{"formula": "tetragonal Cr₂Al", "sg": "I4/mmm, #139", "case": "neutral Cr vacancy (VCr), chromium-rich environment", "xc": "r²SCAN", "formation energy [eV]": 1.7}
{"formula": "rhombohedral CuGePS", "sg": "R3m, #160", "case": "substitutional Al on the Ge site (AlGe), growth conditions giving the lowest defect formation energy", "xc": "r2SCAN with HSE06 band edges", "formation energy with Fermi level in mid gap [eV]": 0.71}
{"formula": "monoclinic lithium chlorosulfonate", "sg": "C2/m, #12", "xc": "r2SCAN+rVV10", "nearest neighbours (S–O) [Å]": 1.44, "nearest neighbours (Li–O) [Å]": 1.89, "nearest neighbours (S–Cl) [Å]": 2.04}
{"formula": "KCeSiS4", "sg": "P21/m", "case": "(001) surface, ending in K over S", "xc": "r2SCAN+rVV10", "outer atoms move out from slab middle (K) [Å]": -0.21}